According to r2SCAN + Landauer transport, the C-containing Σ = 17 (530)[001] symmetrical tilt boundary in BCC Mo (interstitial, 1.15 solute atoms per nm²) (remark: this method missed its lab check on pure metals' clean boundaries; may not be converged) has a specific resistance added to the clean boundary's of -0.059 fΩ m², a specific resistance of 0.802 fΩ m², a mean electron reflection probability of 49.0 % and a Landauer conductance per area of 0.6107 ×10¹⁵ S/m². According to LAK + Landauer transport, C at the Σ5 [001] symmetric tilt grain boundary with (210) boundary plane in fcc Cu (interstitial, 7.0 solute atoms per nm²) (remark: the same calculation in r2SCAN missed its lab check on pure metals' clean boundaries) has a specific resistance added to the clean boundary's of 0.518 fΩ m², a specific resistance of 0.664 fΩ m², a mean electron reflection probability of 43.4 % and a Landauer conductance per area of 0.6532 ×10¹⁵ S/m². At the r2SCAN + Landauer transport level, interstitial O at the asymmetric 52.2° grain boundary (3 -4 0)/(2 -11 10) (Σ75) in CsCl-type NiAl (site ranked 100 of 141 from the most stable by a learned potential, 0.81 solute atoms per nm²) (remark: this method missed its lab check on pure metals' clean boundaries; may depend on the cell's size; may not be converged) shows a specific resistance added to the clean boundary's of 0.074 fΩ m², a specific resistance of 0.796 fΩ m², a mean electron reflection probability (incident from the (3 -4 0) grain) of 44.8 %, a mean electron reflection probability (incident from the (2 -11 10) grain) of 45.3 % and a Landauer conductance per area of 0.5660 ×10¹⁵ S/m². At the LAK + Landauer transport level, the N interstitial solute at the 70° (10 $\bar{6}$ $\bar{4}$ 1)/(8 $\bar{6}$ $\bar{2}$ $\bar{9}$) asymmetric GB in hcp-Ru (site ranked 42 of 130 from the most stable by a learned potential, 0.99 solute atoms per nm²) (remark: the same calculation in r2SCAN missed its lab check on pure metals' clean boundaries) shows a specific resistance added to the clean boundary's of 0.079 fΩ m², a specific resistance of 0.844 fΩ m², a mean electron reflection probability (incident from the (10 -6 -4 1) grain) of 54.4 %, a mean electron reflection probability (incident from the (8 -6 -2 -9) grain) of 59.9 % and a Landauer conductance per area of 0.6769 ×10¹⁵ S/m².